Computed values

Task: estimate the rev-vdW-DF2 result for HF adsorbed on Ru(0001) precovered with 11.8 O per nm² (1.02 nm² cell).
Answer: d(F–H) in the adsorbate 0.94 Å

Task: estimate the rev-vdW-DF2 result for HF adsorbed on Rh(211).
Answer: d(F–H) in the adsorbate 0.96 Å